Simulation summary

## AgCuHgSiTe4 in I-4, tetragonal
hybrid DFT (HSE06) results
calculated minimum vertical band gap: 0.708 eV
hole effective mass mh* harmonically averaged over directions: 0.181 m0

## BiIn3S2Te4 in R3m, on the lattice of BiSc3S2Te4
DFT (LDA) results
near-Fermi-level density of states (DOS, window half-width ≈ 0.2 eV): 0.226 states/eV per atom

## Cs2Na3LiBiAs in Pm
DFT (LDA) results
GH: 7.35 GPa
polycrystalline Young's modulus (Hill): 19.04 GPa
Hill-averaged Poisson ratio: 0.295
longitudinal sound velocity vl (polycrystalline): 2.520 km/s
transverse elastic wave velocity in the polycrystal: 1.358 km/s
Debye temperature from elastic constants: 141.3 K

## Ce2O2Te in P-3m1
SevenNet-l3i5 (machine-learned potential) results
remark: without LO-TO splitting
maximum zone-center phonon frequency (no LO-TO splitting): 327 cm^-1

## Rb4AuCl3 in Cmmm, orthorhombic, on the lattice of Rb4AuBr3
hybrid DFT (HSE06) results
calculated minimum vertical band gap: 3.914 eV

## Na4Br3Cl in Pm-3m, cubic
PET-MAD-S 1.6 (machine-learned potential) results
mixing energy relative to NaBr and NaCl in the Fm-3m structure: 9.549 meV atom⁻¹

## Pt3Ag2Cu in P-3m1, trigonal, +2% uniaxial strain along [11-20]
PET-MAD-S 1.6 (machine-learned potential) results
lowest ω_opt(Γ) (< 0 if imaginary): 28.66 cm^-1

## Ti6In2N in Fm-3m
DFT (PBEsol) results
remark: doubtful
room-temperature resistivity: 543.7 micro-ohm cm